crystal; symmetry; case; theory; result
lanthanum rhodium silicide (LaRh6Si4); P-6m2, hexagonal; -; DFT-r2SCAN; average volume per atom 14.8 A^3/atom
Lu-Au-Al compound LuAuAl; P-62m, hexagonal; -; DFT-r2SCAN; heat of formation -0.85 eV/atom
ordered MoTe1.4Se0.6; R3m, rhombohedral; -; r2SCAN+rVV10; "calculated density 7.40 g/cm³; energy relative to competing phases 26 meV per atom; energy of cohesion 4.12 eV/atom"
C28P2OCl6; P3, trigonal; no spin; r2SCAN+rVV10; heat of formation -0.25 eV/atom
thallium titanium telluride (Tl3TiTe5); P63/mcm, hexagonal; -; r2SCAN+rVV10; average volume per atom 31.2 A^3/atom
Zn2MoPN5; Cc, monoclinic; -; DFT-r2SCAN; average volume per atom 13.2 A^3/atom
barium cobalt scandium oxide (Ba4Co2Sc2O11); Cm, monoclinic; -; r2SCAN+U; "calculated density 5.38 g/cm³; energy relative to competing phases -10 meV per atom"
lithium yttrium nickel silicide (Li3YNiSi2); P4/nmm, tetragonal; -; DFT-PBE; average volume per atom 17.3 A^3/atom
Li-Sm-Mg-Cd compound Li4SmMg4Cd; P4/m, tetragonal; -; a learned potential, on a structure that the potential relaxed and DFT didn't; "MLIP-relaxed volume (no DFT relaxation) 21.85 A^3/atom; energy of formation ΔEf from a machine-learned interatomic potential at the geometry optimized with that potential rather than DFT -0.040 eV/atom; MLIP energy above competing phases (MLIP-relaxed structure, no DFT relaxation) 72 meV per atom"
strontium cobalt chromium oxide (Sr2CoCrO5); Ima2, orthorhombic; -; r2SCAN+U; "maximum local magnetic moment 2.43 μB; Js 0.47 T; magnitude of the spin polarisation of the Fermi-level density of states 100 %; energy change from FM to the most stable non-FM ordering 6 meV per magnetic atom"
copper nickel indium sulfide (CuNi2InS4); I-42m, tetragonal; double counting: fixed, kelvin: 600; PBEsol+DMFT at 600 K with a fixed double counting; percentage of magnetic-ion-derived states at the poorer edge of the DMFT gap Eg, reported as 0 if Eg is zero or set by a wide band 0.0 %
RbCdHfTaO6; P21/m, monoclinic; -; DFT-r2SCAN; heat of formation -2.75 eV/atom
HfFe6P4; P-6m2; -; DFT-r2SCAN; heat of formation -0.51 eV/atom
potassium cobalt manganese fluoride (KCoMnF7); P-1, triclinic; -; r2SCAN+U; "spin polarisation of the current along its most favourable direction 0.0 %; maximum altermagnetic spin splitting 0.00 eV; average altermagnetic spin splitting 0.000 eV"
rhodium iridium sulfide (RhIr3S6); R3, rhombohedral; compare: mixture; RPBE against the same mixture; RPBE energy relative to the mixture of competing phases -12 meV per atom
Pd-Ag-Ga compound Pd2AgGa; I4/mmm, tetragonal; pair: Ag Ga; a learned potential; "lowest energy to swap two atoms with a machine-learned force field (MLFF-optimized cells, not reoptimized by DFT) -0.25 eV; ΔE of the lowest-energy other atomic arrangement vs. the reference crystal by machine-learning force field (minimal cells, or any cell if clearly more stable than the reference, MLFF-relaxed and not DFT-relaxed) -45 meV per atom"